DFT results

Crystal	Space group	Case	Theory	Remark	Result
Hf(OMe)4 adsorbed on TiN(111), with a full layer of O in the places of the next N	-	coverage 1.08 per nm², reacted: split into HfC3H9O3 (on O) and CH3O (on Ti), 1 Hf-O bond opened	r2SCAN+rVV10	not checked against measurements; an idealized termination; counts from the monomer, though the vapour can be largely dimers; other products may be lower	reactive adsorption energy relative to the gas-phase molecule (negative = exothermic) -2.52 eV
molybdenum	Im-3m, cubic	in shear on (110) along [1-10], other stresses relaxed	RPBE	the same calculation in r2SCAN missed its lab check	ideal shear strength (first maximum of the true stress) 17.0 GPa
amorphous In-Ga-Zn oxide (In:Ga:Zn = 2:1:2)	-	In atom (bonded to 5 O; 3.64 Å from the defect) at interstitial H (charge -1; as H on metal; nearest metals Zn at 1.6 Å, Ga at 1.8 Å, In at 3.0 Å, Zn at 3.5 Å and In at 3.5 Å)	DFT (r2SCAN)	not checked against measurements; a learned potential made the glass; usually not the lowest form at this charge; includes a lasting rearrangement of the glass; without the cell's charged background, about 0.2 eV higher per unit of positive charge; with the core hole its sign may differ	initial-state chemical shift of the In 1s binding energy from its mean in the defect-free film 0.04 eV; initial-state In 1s core-level shift (CLS) from the same atom's binding energy in the pristine structure 0.06 eV
aqueous Si–N bond cleavage by HF2⁻ at a Si(NH2)-NH corner site of the Si4(NH)6 cage model of silicon nitride (other corners H-terminated)	-	3 further explicit waters, etchant at 1 mol/L, associative path	ωB97M-V/SMD//B3LYP-D4	this method missed its lab check; ωB97M-V's Si-N barriers are far below those from measured etch rates	ΔG‡ component at 25 °C from the electronic energy in vacuum -23.2 kJ mol⁻¹; implicit-solvent correction to the activation free energy at 25 °C -18.6 kJ mol⁻¹; zero-point component ΔE_ZPE of the Gibbs activation energy at 25 °C 22.1 kJ mol⁻¹; thermal enthalpy correction to ΔG‡ (excluding ZPE) at 25 °C -2.0 kJ mol⁻¹; -TΔS term in the Gibbs free energy barrier at 25 °C 60.3 kJ mol⁻¹
F⁻-assisted Si–O hydrolysis step in the aqueous etching of SiO2 (modeled by the Si(OH)3-OSi(OH)3 cluster)	-	3 further explicit waters, etchant at 1 mol/L, associative path	r2SCAN-D4/SMD//B3LYP-D4	this method missed its lab check	G(reactant complex) − G(separated reactants) at 25 °C -20.5 kJ mol⁻¹; G(adduct intermediate) − G(separated reactants) at 25 °C 43.0 kJ mol⁻¹; free energy of the second transition state (Si–O bond breaking and hydrogen transfer) with respect to the isolated reactants at 25 °C 45.9 kJ mol⁻¹; product-complex free energy at 25 °C, referenced to the free reactants -16.4 kJ mol⁻¹
H–Mo pair (neutral atoms, isolated)	-	lowest electronic state found, relative to the separate atoms	scalar-relativistic MP2	not checked against measurements	interaction energy ΔE_int at 0.07 Å 5011.1 eV; interaction energy ΔE_int at 0.1 Å 2934.2 eV; interaction energy ΔE_int at 0.125 Å 2036.4 eV; interaction energy ΔE_int at 0.15 Å 1478.0 eV; interaction energy ΔE_int at 0.2 Å 861.1 eV; interaction energy ΔE_int at 0.25 Å 557.2 eV
6-atom tungsten cluster supported on β-Si3N4(10-10) bearing 4.5 NH2 and 4.5 NH per square nanometre	-	-	r2SCAN+rVV10	this method missed its lab check; reactions weren't searched for, so a lower one may exist	energy of the configuration with broken surface bonds relative to the lowest-energy intact one -0.25 eV
silicon dangling bond back-bonded to three oxygen atoms near the interface of SiO2 with Si0.75Ge0.25(001) coherently strained to Si	-	3.6 Å into the amorphous SiO2 from interface 2, total charge 0, reaction: Si• + H2 → Si-H + H	hybrid DFT (HSE06)	one path at one site in one model; this method missed its lab check	activation barrier in the forward direction 0.47 eV
wz-AlN:Mg,Ta with 25% Mg and 12.5% Ta as percentages of all cation sites	-	(0001) film at +2% biaxial strain, one quasi-random Al30Mg12Ta6N48 cell	r2SCAN+rVV10	-	mean in-plane Born effective charge of N (plane normal to c) -2.57 e; average Born effective charge of N along the c axis -2.83 e
gaseous CFClCF	-	-	ωB97M-V//ωB97X-D3(BJ)	not checked against measurements	adiabatic electron affinity 2.57 eV
(Hf, C)-codoped AlN in the layered hexagonal structure (buckling fixed at zero, 8.33% cation and 8.33% anion substitution, respectively)	-	stress-free, one quasi-random Al44Hf4C4N44 cell	DFT (PBEsol)	not checked against measurements	a-axis length 3.345 Å; c lattice parameter 4.237 Å
gaseous B(NMe2)2⁺	-	singlet, cation of: bis(dimethylamido)boron	ωB97X-D3(BJ)	-	B Hirshfeld charge 0.38 e; Hirshfeld charge per dimethylamido ligand 0.31 e
organosilicate glass (SiCOH) with two methyl groups to three Si (modelled as Si27C18O45H54)	-	reaction Si-CH3 + HF → Si-F + CH4 of one molecule with one Si-CH3 bond, lowest found in a search over such bonds	PBE0-D3(BJ) on r2SCAN+rVV10 geometries	the same calculation in r2SCAN+rVV10 missed its lab check on reaction energies; the glass is a bond-switching model	E_products − E_reactants (free molecule and empty glass as reactants, byproduct removed to the gas phase) -1.57 eV
hydroxylated monoclinic ZrO2(-111), with 4.5 bridging OH per nm²	-	reaction O-H* + O-Hf(NMe2)3* → (O)2Hf(NMe2)2* + HNMe2 (later ligand exchange; following O-H* + Hf(NMe2)4 → O-Hf(NMe2)3* + HNMe2; the grafted Hf is bonded to two O of the surface), 1.33 nm² cell	r2SCAN+rVV10	not checked against measurements	reaction energy to the separated products at the best site found 0.97 eV
Si0.5Ge0.5(100)-(2×1), with one Cl on each dimer atom	-	reaction BCl3 → BCl2* + Cl* (with further changes of bonds, opening one of the surface's Si-Ge bonds), 1.22 nm² cell, gas at 10 Pa	transition-state theory on ωB97M-V//r2SCAN+rVV10	r2SCAN+rVV10 missed its lab check on sticking probabilities; one random arrangement of the alloy	Arrhenius Ea of the reaction from the adsorbed state at 250 °C 1.79 eV; log10 of the rate constant from the adsorbed state in s⁻¹ at 250 °C -5.7; log10 of the forward rate per site in s⁻¹ at 250 °C, ignoring the reverse reaction -14.9
M-phase (P21/c) HfO2 (100) film with 6 layers of metal ions and vacuum on both sides	-	with 1 H2O taken up on each face per 27 Å² cell	one-shot HSE06 on r2SCAN+rVV10 orbitals and geometries	not checked against measurements; sensitive to the arrangement of H; the k-mesh can miss a band edge	ionisation potential averaged over the two faces 7.71 eV; mean electron affinity of the two faces 1.81 eV; computed electronic band gap (counting any surface states) 5.9 eV